| formula | symmetry | system | theory | vacuum work function [eV] |
|---|---|---|---|---|
| Y<sub>3</sub>GaO(010) surface | Cmcm | - | DFT-r2SCAN | 3.19 |
| MnIr3Al4 | Pmmm | (112) surface | DFT-r2SCAN | 4.89 |